Calculated properties

Rh thermal ALD process [RhCl(CO)2]2/O3/H2 on Rh(111), doses: 10 Pa for 2 s then 100 Pa for 10 s then 100 Pa for 10 s, with 5 s purges by a mean-field microkinetic model on RPBE//rev-vdW-DF2 (worse than guessing on published processes) (remark: this model missed its lab check; the model has no sink for the precursor's carbon, so any that stays limits growth; unlimited, CVD-like growth from an endless supply of gas) -> net Rh growth per cycle (200 °C) 14 atoms/nm², net Rh growth per cycle (300 °C) 540 atoms/nm²